{"formula": "Y2SbTe2", "sg": "Ibam", "case": "(130) surface", "xc": "r²SCAN", "remark": "perhaps lowered by a distortion", "surface energy [J/m2]": 0.45}
{"formula": "TiTa2Co9 (10-11) surface", "sg": "P-3m1, #164", "xc": "r²SCAN", "surface energy [J/m2]": 2.76}
{"formula": "FeScO3 (21-30) surface", "sg": "P63/mmc, #194", "xc": "r2SCAN+U", "surface energy [J/m2]": 1.42}
{"formula": "SrCdI4 (111) surface", "sg": "Cmcm, #63", "xc": "r2SCAN+rVV10", "surface energy [J/m2]": 0.21}